Crystal; Space group; Case; Functional; Calculated maximum bandgap in the neighbourhood of the Fermi energy [eV]; Calculated E_LUMO − E_HOMO [eV]; Total magnetization of the cell [Bohr magnetons]; Largest atomic spin magnetic moment [Bohr magnetons]; observed
LiNbO3-type zinc metatitanate; R3c, rhombohedral; Bi dopant on a Ti site (Bi_Ti), 1/8 substitution; DSH; 1.745; 1.454; 1; 0.161; undoped ZnTiO3 (R-3): band gap 3.1 eV